Simulation summary

MACE-MPA-0 (machine-learned potential) run on Nb8AsP7 [Cmm2], -0.8% biaxial strain in the (010) plane finished: elastic strain energy = 2.274 meV per atom, mean in-plane stress σ∥ (positive = tensile) = -2.906 GPa
DFT-PBEsol run on Ba4Y3BiO10 [P1] finished: mass per unit volume = 5.464 g/cm^3, mean nearest-neighbor separation = 2.214 angstrom, unit-cell parameter a = 6.293 angstrom, unit-cell parameter b = 7.455 angstrom, lattice constant c = 7.746 angstrom, mean distance between the Y site and its first-shell neighbors = 2.150 angstrom
PET-OMat-S (machine-learned potential) run on monoclinic CsVI6 [C2/m, monoclinic] finished: average volume per atom = 46 Å³/atom
DFT-r2SCAN run on hexagonal Nb5CN4 [P-6m2, hexagonal] finished: average volume per atom = 11 Å³/atom
DFT-HSE06 run on VBiO5 [C2/c] finished: calculated Eg^dir = 2.423 eV
DFT-PBEsol run on trigonal Lu2S2Te [P-3m1, trigonal] finished: θD^el = 214.3 K
HSE06+D3(BJ) run on triclinic Hg2PI2 [P-1, triclinic] (remark: doubtful) finished: average electron effective mass = 0.45 m_0
DFT-r2SCAN run on Lu2CrO6 [I-42m] finished: unit-cell parameter a = 3.983 angstrom, lattice constant c = 14.54 angstrom, mass per unit volume = 7.170 g/cm^3, mean nearest-neighbor separation = 1.897 angstrom, minimum first-shell coordination distance d_min of Lu = 2.223 angstrom, longest Lu–X distance (X = first-shell neighbor) = 2.245 angstrom
SOGGA run on tetragonal Cu2HgPbTe4 [I-42m, tetragonal] finished: average volume per atom = 30 Å³/atom
DFT-r2SCAN run on NiAl3 [C2/m] (remark: without LO-TO splitting) finished: maximum zone-center phonon frequency (no LO-TO splitting) = 410 cm-1
SCAN run on Hf2IrAl3 [R-3m] finished: average volume per atom = 16 Å³/atom
DFT-PBEsol run on trigonal SnSi5C6 [P3m1, trigonal] finished: bulk modulus B0 = 201 GPa